Calculated properties

At the hybrid DFT (HSE06) level, cubic double perovskite Sr2MnTeO6 shows a highest magnetic moment on any atom of 4.16 μ_B, a volume magnetization μ0M of 0.00 T and an energy advantage of parallel spin alignment over the best alternative arrangement of -31.8 meV per magnetic atom.